Calculations on intermetallic Ag8ZnAl4 (C2/m) with r2SCAN yield a free-carrier plasma energy without interband screening of 7.14 eV, a lowest bare plasma energy over all polarisations of 6.50 eV, a Q_LSP (−ε′/ε″) at 633 nm of 0.83, a solar absorptance αs (opaque) of 23 %, a luminous transmittance T_lum for a 10 nm thin film of 23 % and a hyperbolic window width of 0.00 eV. With r2SCAN, we obtain for HfZrAuN (Cmcm) a free-carrier plasma energy without interband screening of 3.38 eV, a lowest bare plasma energy over all polarisations of 2.64 eV, a lowest plasmon energy of 15.03 eV, a Q_LSP (−ε′/ε″) at 633 nm of 0.03, a solar absorptance αs (opaque) of 44 % and a luminous transmittance T_lum for a 10 nm thin film of 24 %. With r2SCAN, we obtain for intermetallic Pt2TaGa (P63/mmc) a free-carrier plasma energy without interband screening of 2.80 eV, a lowest bare plasma energy over all polarisations of 2.37 eV, a lowest plasmon energy of 14.97 eV, a solar absorptance αs (opaque) of 53 %, a luminous transmittance T_lum for a 10 nm thin film of 23 % and a hyperbolic window width of 0.00 eV. With r2SCAN, we obtain for Sr2Pd4AuSn3 (P-4m2) a free-carrier plasma energy without interband screening of 4.93 eV, a lowest bare plasma energy over all polarisations of 3.64 eV, a lowest plasmon energy of 11.41 eV, a Q_LSP (−ε′/ε″) at 633 nm of 0.96, a solar absorptance αs (opaque) of 33 % and a luminous transmittance T_lum for a 10 nm thin film of 46 %. Calculations on HfNi4B4 (hafnium nickel boride) (P42/nmc) with r2SCAN yield a free-carrier plasma energy without interband screening of 4.11 eV, a lowest bare plasma energy over all polarisations of 3.73 eV, a lowest plasmon energy of 20.95 eV, a solar absorptance αs (opaque) of 43 %, a luminous transmittance T_lum for a 10 nm thin film of 26 % and a hyperbolic window width of 0.00 eV. With r2SCAN, we obtain for ErFe2Si2 (erbium iron silicide) (I4/mmm) a free-carrier plasma energy without interband screening of 4.03 eV, a lowest bare plasma energy over all polarisations of 3.53 eV, a lowest plasmon energy of 17.21 eV, a solar absorptance αs (opaque) of 47 %, a luminous transmittance T_lum for a 10 nm thin film of 31 % and a hyperbolic window width of 0.00 eV. With r2SCAN, we obtain for intermetallic Pd2Pt3Zn3 (Immm) a free-carrier plasma energy without interband screening of 4.45 eV, a lowest bare plasma energy over all polarisations of 3.82 eV, a Q_LSP (−ε′/ε″) at 633 nm of 0.27, a solar absorptance αs (opaque) of 34 %, a luminous transmittance T_lum for a 10 nm thin film of 18 % and a hyperbolic window width of 0.00 eV. Calculations on Sr2Rh3Ga5 (Ibam) with r2SCAN yield a free-carrier plasma energy without interband screening of 2.94 eV, a lowest bare plasma energy over all polarisations of 2.78 eV, a lowest plasmon energy of 13.38 eV, a Q_LSP (−ε′/ε″) at 633 nm of 0.44, a solar absorptance αs (opaque) of 39 % and a luminous transmittance T_lum for a 10 nm thin film of 32 %.